DFT results

* hexagonal In1 Sb2 Ti6 (space group P-62m): MACE-MPA-0 (machine-learned potential) (remark: without LO-TO splitting) highest optical phonon frequency at Γ 267 cm^-1
* Mn6Co5Pt (space group Immm): PBEsol (remark: without LO-TO splitting) highest optical phonon frequency at Γ 308 cm^-1
* Ir2NiO6 (space group P42/mnm): PET-OMat-S (machine-learned potential) (remark: without LO-TO splitting) highest optical phonon frequency at Γ 709 cm^-1
* orthorhombic Ag2 Ge1 S2 Se1 (space group Cmc2₁): PET-OMat-S (machine-learned potential) (remark: without LO-TO splitting) highest optical phonon frequency at Γ 377 cm^-1